Simulation summary

r2SCAN meta-GGA gives stannite Cu$_2$GeS$_4$Zn [I-42m] a ρ of 4.41 g/cm^3, an energy above the lowest-energy combination of other phases of -1 meV per atom and a cohesive energy of the solid of 3.67 eV atom⁻¹. As measured, it has a density of 4.354 g/cm³ (stannite, 300 K, X-ray).
HSE06 hybrid DFT gives BiAlTeO6 [P312] a calculated lowest direct bandgap of 4.01 eV.
r2SCAN meta-GGA gives Ag2FeSnSe4 [I-4] a ρ of 5.56 g/cm^3, an energy above the lowest-energy combination of other phases of 8 meV per atom and a cohesive energy of the solid of 3.30 eV atom⁻¹.
r2SCAN meta-GGA gives HfZn [Cmcm] an E$_{form}$ of -0.2 eV atom⁻¹.
r2SCAN+rVV10 predicts that Al$_2$Ge$_2$Sr [P-3m1] has an elongation of the equilibrium crystal shape of 1.21, a particle flatness (Wulff model) of 1, a mean surface energy of the equilibrium morphology of 0.76 J m-2 and an E$_f$ of a 5 nm nanoparticle of -0.342 eV atom⁻¹.
r2SCAN meta-GGA predicts that N$_3$UZr$_2$ [Pnma] has a ρ of 9.94 g/cm^3, an energy above the lowest-energy combination of other phases of 44 meV per atom, a cohesive energy of the solid of 7.00 eV atom⁻¹ and a DOS at E$_F$ of 0.43 per eV per atom.
HSE06 hybrid DFT predicts that Ag5I4Cl [R3m] has a calculated lowest direct bandgap of 2.21 eV and a calculated band gap including spin-orbit coupling of 1.94 eV.
r2SCAN+rVV10 predicts that GeLiSbSe$_3$ [P1] has a ρ of 5.20 g/cm^3, an energy above the lowest-energy combination of other phases of 29 meV per atom and a cohesive energy of the solid of 3.30 eV atom⁻¹.